Computed values

Compound, Symmetry, Case, Functional, Conduction-band effective mass [m₀]
Ba4Hf3ZrS12, P-1, -1% uniaxial strain along [001], mBJ, 0.45